Calculated properties

Within DFT (r2SCAN), the Au_{C} defect in diamond (carbon) (remark: this charge state isn't settled) is found to have a Bader charge of the Au atom in charge state +1 of 0.52 e and a Bader charge of the Au atom in charge state 0 of 0.43 e.
The Auᵢ defect in alpha-aluminum oxide was studied in DFT (r2SCAN) (remark: the guest may have taken a host atom's site), where its Bader charge of the Au atom in charge state +5 equals 1.72 e, its Bader charge of the Au atom in charge state +4 equals 1.48 e, its Bader charge of the Au atom in charge state +3 equals 1.23 e, its Bader charge of the Au atom in charge state +2 equals 0.89 e and its Bader charge of the Au atom in charge state +1 equals 0.45 e.
The Au_{Zn} defect in ordered inverse spinel zinc orthostannate (#91) (Wyckoff position 4c, coordinated by 4 O at an average distance of 1.99 Å) was studied in DFT (r2SCAN), where its Bader charge of the Au atom in charge state +2 equals 1.15 e, its Bader charge of the Au atom in charge state +1 equals 1.06 e, its Bader charge of the Au atom in charge state 0 equals 0.87 e and its Bader charge of the Au atom in charge state -1 equals 0.49 e.
The Au_{Ga} defect in ZB gallium arsenide was studied in DFT (r2SCAN), where its Bader charge of the Au atom in charge state -1 equals -0.29 e and its Bader charge of the Au atom in charge state -2 equals -0.34 e.
The Au_{Si} defect in zinc-blende Ge₀.₅Si₀.₅ was studied in DFT (r2SCAN) (remark: this charge state isn't settled), where its Bader charge of the Au atom in charge state +1 equals -0.57 e.
Within hybrid DFT (HSE06), a single gold atom adsorbed on a suspended GaTe monolayer (remark: the same atoms are lower as another defect; such sites, shapes and spins missed their lab check) is found to have a Bader charge of the Au atom in charge state 0 of -0.34 e, a total magnetic moment (spin only) in charge state -1 of 0.0 μ_B, a nearest-neighbor Au–Te distance in charge state -1 of 2.96 Å, an Au height above the top atomic layer in charge state -1 of 1.88 Å and a Bader charge of the Au atom in charge state -1 of -0.44 e.
Within DFT (r2SCAN), the Auᵢ defect in monoclinic hafnia (#14) (remark: this charge state isn't settled) is found to have a Bader charge of the Au atom in charge state -2 of -0.78 e and a Bader charge of the Au atom in charge state -3 of -1.02 e.
Within DFT (r2SCAN), the Auᵢ defect in β-silicon nitride (#176) is found to have a Bader charge of the Au atom in charge state +1 of 0.32 e, a Bader charge of the Au atom in charge state 0 of -0.22 e and a Bader charge of the Au atom in charge state -1 of -0.74 e.